DFT results

When C8H20F4O4Te [P21] is calculated with r2SCAN+rVV10, the V/N is 9.0 A^3/atom.